compound, system, method, remark, result
amorphous-phase GeSe, "one He atom, closest guest–host pair He···Se at 2.60 Å, in one cell's bottleneck centred 2.15 Å from the nearest atom of the glass without the guest", transition-state theory on r²SCAN+rVV10, not checked against measurements; a learned potential made the glass; uncertain by an order of magnitude or more; a real film may be far more permeable, "log_10 of the 25 °C dilute-gas permeability through that cell, expressed in mol s⁻¹ m⁻¹ Pa⁻¹ -23.5; log_10 of the 200 °C dilute-gas permeability through that cell, expressed in mol s⁻¹ m⁻¹ Pa⁻¹ -19.7; log_10 of the 400 °C dilute-gas permeability through that cell, expressed in mol s⁻¹ m⁻¹ Pa⁻¹ -17.8"
amorphous-phase Nb2O5, one triplet O2 molecule, transition-state theory on r²SCAN on r²SCAN+rVV10 geometries, "not checked against measurements; a learned potential made the glass; the search can miss sites where the gas takes an electron or reacts; uncertain by an order of magnitude or more; a real film may be far more permeable; in some cells what the saddle joins is unconfirmed, or the top is approximate, as no saddle converged, or a lower path may be missing", "log10 of the permeability coefficient in mol/(m·s·Pa) at infinite dilution and 25 °C, median over 5 simulation cells -46.2; log10 of the permeability coefficient in mol/(m·s·Pa) at infinite dilution and 200 °C, median over 5 simulation cells -34.9; log10 of the permeability coefficient in mol/(m·s·Pa) at infinite dilution and 400 °C, median over 5 simulation cells -29.2"
amorphous-phase Y2Si2O7, "one Ne atom, at one cell's bottleneck, in a ring of 3 Y, 1 Si and 4 O atoms, centred 1.74 Å from the nearest atom of the undisturbed glass, closest contact Ne to O 2.27 Å", transition-state theory on r²SCAN+rVV10, not checked against measurements; a learned potential made the glass; bonds of the glass change; uncertain by an order of magnitude or more; a real film may be far more permeable, "log_10 of the 25 °C dilute-gas permeability through that cell, expressed in mol s⁻¹ m⁻¹ Pa⁻¹ -40.6; log_10 of the 200 °C dilute-gas permeability through that cell, expressed in mol s⁻¹ m⁻¹ Pa⁻¹ -30.8; log_10 of the 400 °C dilute-gas permeability through that cell, expressed in mol s⁻¹ m⁻¹ Pa⁻¹ -25.8; log_10 of the 900 °C dilute-gas permeability through that cell, expressed in mol s⁻¹ m⁻¹ Pa⁻¹ -20.8"
amorphous ZrSiO4, "one Ar atom, at one cell's bottleneck, in a ring of 2 Zr, 3 Si and 5 O atoms, centred 1.68 Å from the nearest atom of the undisturbed glass, closest contact Ar to O 2.59 Å", transition-state theory on r²SCAN+rVV10, not checked against measurements; a learned potential made the glass; bonds of the glass change; uncertain by an order of magnitude or more; a real film may be far more permeable, "log_10 of the 25 °C dilute-gas permeability through that cell, expressed in mol s⁻¹ m⁻¹ Pa⁻¹ -58.4; log_10 of the 200 °C dilute-gas permeability through that cell, expressed in mol s⁻¹ m⁻¹ Pa⁻¹ -42.1; log_10 of the 400 °C dilute-gas permeability through that cell, expressed in mol s⁻¹ m⁻¹ Pa⁻¹ -33.8; log_10 of the 900 °C dilute-gas permeability through that cell, expressed in mol s⁻¹ m⁻¹ Pa⁻¹ -25.5"
amorphous-phase GeSe2, "one HF molecule, at one cell's bottleneck, in a ring of 10 Ge and 10 Se atoms, centred 2.55 Å from the nearest atom of the undisturbed glass, closest contact H to Se 2.11 Å", transition-state theory on r²SCAN+rVV10, not checked against measurements; a learned potential made the glass; uncertain by an order of magnitude or more; a real film may be far more permeable, "log_10 of the 200 °C dilute-gas permeability through that cell, expressed in mol s⁻¹ m⁻¹ Pa⁻¹ -15.0; log_10 of the 400 °C dilute-gas permeability through that cell, expressed in mol s⁻¹ m⁻¹ Pa⁻¹ -14.9"
amorphous-phase MgAl2O4, "one Ar atom, at one cell's bottleneck, in a ring of 4 Al, 1 Mg and 5 O atoms, centred 1.57 Å from the nearest atom of the undisturbed glass, closest contact Ar to O 2.48 Å", transition-state theory on r²SCAN+rVV10, not checked against measurements; a learned potential made the glass; bonds of the glass change; a lower path may be missing; uncertain by an order of magnitude or more; a real film may be far more permeable, "log_10 of the 25 °C dilute-gas permeability through that cell, expressed in mol s⁻¹ m⁻¹ Pa⁻¹ -88.7; log_10 of the 200 °C dilute-gas permeability through that cell, expressed in mol s⁻¹ m⁻¹ Pa⁻¹ -61.1; log_10 of the 400 °C dilute-gas permeability through that cell, expressed in mol s⁻¹ m⁻¹ Pa⁻¹ -47.1"
amorphous GeO2, "one H2O molecule, at one cell's bottleneck, centred 2.01 Å from the nearest atom of the undisturbed glass, closest contact H to O 1.93 Å", transition-state theory on r²SCAN+rVV10, "not checked against measurements; a learned potential made the glass; one of the path's saddles is unconfirmed, so the barrier may be too low; a lower path may be missing; uncertain by an order of magnitude or more; a real film may be far more permeable", "log_10 of the 200 °C dilute-gas permeability through that cell, expressed in mol s⁻¹ m⁻¹ Pa⁻¹ -14.3; log_10 of the 400 °C dilute-gas permeability through that cell, expressed in mol s⁻¹ m⁻¹ Pa⁻¹ -14.6"
amorphous-phase Na2Si2O5, one H2O molecule, transition-state theory on rev-vdW-DF2 on r²SCAN+rVV10 geometries, "not checked against measurements; a learned potential made the glass; for the intact gas, which may also react with the glass; uncertain by an order of magnitude or more; a real film may be far more permeable; in some cells one of the path's saddles is unconfirmed, so the barrier may be too low, or a lower path may be missing", "log10 of the permeability coefficient in mol/(m·s·Pa) at infinite dilution and 200 °C, median over 5 simulation cells -20.9; log10 of the permeability coefficient in mol/(m·s·Pa) at infinite dilution and 400 °C, median over 5 simulation cells -19.5"
amorphous-phase As2Se3, one He atom, transition-state theory on r²SCAN on r²SCAN+rVV10 geometries, "not checked against measurements; a learned potential made the glass; uncertain by an order of magnitude or more; a real film may be far more permeable; in some cells a lower path may be missing, or the top is approximate, as no saddle converged", "log10 of the permeability coefficient in mol/(m·s·Pa) at infinite dilution and 25 °C, median over 5 simulation cells -22.6; log10 of the permeability coefficient in mol/(m·s·Pa) at infinite dilution and 200 °C, median over 5 simulation cells -19.1; log10 of the permeability coefficient in mol/(m·s·Pa) at infinite dilution and 400 °C, median over 5 simulation cells -17.3"
amorphous-phase Y2O3, "one triplet O2 molecule, at one supercell's bottleneck, with a closest O–O contact of 2.12 Å and its centre 1.78 Å from the nearest atom of the empty host", transition-state theory on r²SCAN+rVV10, "not checked against measurements; a learned potential made the glass; bonds of the glass change; the search can miss sites where the gas takes an electron or reacts; for the intact gas, which may also react with the glass; the gas reacts beyond the saddle; the gas is partly an ion, which semilocal DFT favours; some of the gas's spin passes to the glass; a lower path may be missing; the top is approximate, as no saddle converged; uncertain by an order of magnitude or more; a real film may be far more permeable", "log_10 of the 25 °C dilute-gas permeability through that cell, expressed in mol s⁻¹ m⁻¹ Pa⁻¹ -65.6; log_10 of the 200 °C dilute-gas permeability through that cell, expressed in mol s⁻¹ m⁻¹ Pa⁻¹ -47.2; log_10 of the 400 °C dilute-gas permeability through that cell, expressed in mol s⁻¹ m⁻¹ Pa⁻¹ -37.8"
"a-SiOₓ (x = 1.5, Si44O66 model)", "one Ar atom, at one cell's bottleneck, in a ring of 8 Si and 7 O atoms, centred 2.11 Å from the nearest atom of the undisturbed glass, closest contact Ar to O 2.58 Å", transition-state theory on r²SCAN+rVV10, not checked against measurements; the glass is a bond-switching model; uncertain by an order of magnitude or more; a real film may be far more permeable, "log_10 of the 25 °C dilute-gas permeability through that cell, expressed in mol s⁻¹ m⁻¹ Pa⁻¹ -33.9; log_10 of the 200 °C dilute-gas permeability through that cell, expressed in mol s⁻¹ m⁻¹ Pa⁻¹ -26.6; log_10 of the 400 °C dilute-gas permeability through that cell, expressed in mol s⁻¹ m⁻¹ Pa⁻¹ -22.9; log_10 of the 900 °C dilute-gas permeability through that cell, expressed in mol s⁻¹ m⁻¹ Pa⁻¹ -19.1"
amorphous GeS2, one NH3 molecule, transition-state theory on r²SCAN on r²SCAN+rVV10 geometries, "not checked against measurements; a learned potential made the glass; may hold only below about 10^-7 Pa; uncertain by an order of magnitude or more; a real film may be far more permeable; in some cells one of the path's saddles is unconfirmed, so the barrier may be too low, or a lower path may be missing, or the barrier is only a lower bound for its path, or the top is approximate, as no saddle converged", "log10 of the permeability coefficient in mol/(m·s·Pa) at infinite dilution and 25 °C, median over 5 simulation cells -19.6"
amorphous InGaZnO4, "one Ar atom, at one cell's bottleneck, centred 0.75 Å from the nearest atom of the undisturbed glass, closest contact Ar to In 2.70 Å", transition-state theory on r²SCAN+rVV10, not checked against measurements; a learned potential made the glass; bonds of the glass change; the gas only turns or shifts at the saddle; a lower path may be missing; uncertain by an order of magnitude or more; a real film may be far more permeable, "log_10 of the 25 °C dilute-gas permeability through that cell, expressed in mol s⁻¹ m⁻¹ Pa⁻¹ -88.1; log_10 of the 200 °C dilute-gas permeability through that cell, expressed in mol s⁻¹ m⁻¹ Pa⁻¹ -60.8; log_10 of the 400 °C dilute-gas permeability through that cell, expressed in mol s⁻¹ m⁻¹ Pa⁻¹ -46.9"
amorphous-phase LaAlO3, one H2 molecule, transition-state theory on rev-vdW-DF2 on r²SCAN+rVV10 geometries, "not checked against measurements; a learned potential made the glass; for the intact gas, which may also react with the glass; uncertain by an order of magnitude or more; a real film may be far more permeable; in some cells the gas reacts beyond the saddle, or a lower path may be missing", "log10 of the permeability coefficient in mol/(m·s·Pa) at infinite dilution and 25 °C, median over 5 simulation cells -39.4; log10 of the permeability coefficient in mol/(m·s·Pa) at infinite dilution and 200 °C, median over 5 simulation cells -29.9; log10 of the permeability coefficient in mol/(m·s·Pa) at infinite dilution and 400 °C, median over 5 simulation cells -25.2"
amorphous-phase TiSi2O6, one Cl2 molecule, transition-state theory on r²SCAN+rVV10, "not checked against measurements; a learned potential made the glass; may hold only below about 10^3 Pa; for the intact gas, which may also react with the glass; uncertain by an order of magnitude or more; a real film may be far more permeable; in some cells counted from a lower form of the glass, or a lower path may be missing", "log10 of the permeability coefficient in mol/(m·s·Pa) at infinite dilution and 25 °C, median over 5 simulation cells -47.2"
hydrogenated amorphous silicon carbon nitride (SiCN:H) with 21 at.% H (model composition Si46N32C26H28), "one NH3 molecule, at one cell's bottleneck, in a ring of 10 Si, 6 C and 4 N atoms, centred 1.79 Å from the nearest atom of the undisturbed glass, closest contact H to N 1.85 Å", transition-state theory on r²SCAN+rVV10, "not checked against measurements; the glass is a bond-switching model; may hold only below about 10^0 Pa; for the intact gas, which may also react with the glass; uncertain by an order of magnitude or more; a real film may be far more permeable", "log_10 of the 25 °C dilute-gas permeability through that cell, expressed in mol s⁻¹ m⁻¹ Pa⁻¹ -23.4"
borosilicate glass (BSG) with 4 B atoms per 15 Si atoms (Si30B8O72 cell), one NH3 molecule, transition-state theory on r²SCAN+rVV10, not checked against measurements; the glass is a bond-switching model; may hold only below about 10^-2 Pa; uncertain by an order of magnitude or more; a real film may be far more permeable; in some cells a lower path may be missing, "log10 of the permeability coefficient in mol/(m·s·Pa) at infinite dilution and 25 °C, median over 5 simulation cells -26.6"
amorphous-phase La2Si2O7, "one Ar atom, at one cell's bottleneck, in a ring of 2 La, 4 Si and 6 O atoms, centred 1.58 Å from the nearest atom of the undisturbed glass, closest contact Ar to Si 2.64 Å", transition-state theory on r²SCAN+rVV10, "not checked against measurements; a learned potential made the glass; bonds of the glass change; one of the path's saddles is unconfirmed, so the barrier may be too low; uncertain by an order of magnitude or more; a real film may be far more permeable", "log_10 of the 25 °C dilute-gas permeability through that cell, expressed in mol s⁻¹ m⁻¹ Pa⁻¹ -67.8; log_10 of the 200 °C dilute-gas permeability through that cell, expressed in mol s⁻¹ m⁻¹ Pa⁻¹ -47.9; log_10 of the 400 °C dilute-gas permeability through that cell, expressed in mol s⁻¹ m⁻¹ Pa⁻¹ -37.8; log_10 of the 900 °C dilute-gas permeability through that cell, expressed in mol s⁻¹ m⁻¹ Pa⁻¹ -27.6"
amorphous-phase Hf2Si2O5N2, "one N2 molecule, at one cell's bottleneck, in a ring of 3 Hf, 1 Si, 3 N and 1 O atoms, centred 2.15 Å from the nearest atom of the undisturbed glass, closest contact N to N 2.34 Å", transition-state theory on r²SCAN+rVV10, "not checked against measurements; a learned potential made the glass; for the intact gas, which may also react with the glass; the gas is partly an ion, which semilocal DFT favours; uncertain by an order of magnitude or more; a real film may be far more permeable", "log_10 of the 25 °C dilute-gas permeability through that cell, expressed in mol s⁻¹ m⁻¹ Pa⁻¹ -60.8; log_10 of the 200 °C dilute-gas permeability through that cell, expressed in mol s⁻¹ m⁻¹ Pa⁻¹ -44.2; log_10 of the 400 °C dilute-gas permeability through that cell, expressed in mol s⁻¹ m⁻¹ Pa⁻¹ -35.7; log_10 of the 900 °C dilute-gas permeability through that cell, expressed in mol s⁻¹ m⁻¹ Pa⁻¹ -27.0"